## Sr2ZrTiO6 [Pmm2]
DFT (PBE) results
ΔE_f: -3.21 eV per atom

## ZnAl2SiN4 [Pm]
DFT (PBE) results
remark: doubtful: it includes the strain energy of another functional's geometry
ΔE_f: -0.96 eV per atom